* Sn2CaK2S4 (100) (C2/m, no. 12), 19.5 Å film: PBEsol electron affinity 3.0 eV
* K2MoO2S2 (potassium dithiomolybdate) (C2/c, no. 15), (001) facet, 12.3 Å film: vdW-DF2 electron affinity 3.8 eV
* TiHf3Se8 (P2/m, no. 10), ultrathin sheet, 1 layer: rVV10 electron affinity 5.4 eV
* K2GeF6 (Fm-3m), (110) surface, 5.8 Å film: WC electron affinity 1.7 eV
* BaMgAsF (P4/nmm), (100) surface, 8.7 Å film: r²SCAN electron affinity 2.1 eV
* BaTiSe3 (barium titanium selenide) (P3m1, no. 156), (11-20) facet, 9.0 Å film: LDA electron affinity 3.4 eV
* Sc2O2ClBr, ultrathin sheet: BLYP (remark: doubtful) electron affinity 4.0 eV
* scrutinyite (lead dioxide), (010) facet, 8.9 Å film: HSE12s electron affinity 7.3 eV
* Si4CGe3 (11-20) (P3m1, no. 156), 9.2 Å film: HSE06 electron affinity 4.4 eV
* Ge2STe (P21/m), (100) surface, 5.8 Å film: r²SCAN (remark: doubtful: the cell's symmetry or starting geometry may have kept it from a lower structure) electron affinity 3.4 eV
* delta-lithium aluminate (110), 5.5 Å film: LAK electron affinity 1.8 eV
* HfNa2I6 (R-3, no. 148), ultrathin sheet, 3 layers: LDA electron affinity 4.4 eV